Simulation summary

At the r2SCAN + Landauer transport level, Cl substituting for Al at the (211) twin boundary in θ-CuAl2 (solute coverage 2.71 atoms/nm²) (remark: this method missed its lab check on pure metals' clean boundaries; may include another fault beside the boundary; the solute changed the boundary's structure; may not be converged) shows a ΔγGB (specific resistance change from the clean GB) of 0.165 fΩ m², an area-specific resistance of 1.08 fΩ m², an average probability of electron reflection of 50.6 % and a Landauer conductance per unit area of 0.4695 ×10¹⁵ S/m². At the LAK + Landauer transport level, Al at the [0001]-tilt Σ7 (21-30) symmetric grain boundary in hcp Ru (replacing Ru, 1.64 solute atoms per nm²) (remark: the same calculation in r2SCAN missed its lab check on pure metals' clean boundaries; may not be converged) shows a ΔγGB (specific resistance change from the clean GB) of 0.133 fΩ m², an area-specific resistance of 0.712 fΩ m², an average probability of electron reflection of 51.1 % and a Landauer conductance per unit area of 0.7181 ×10¹⁵ S/m².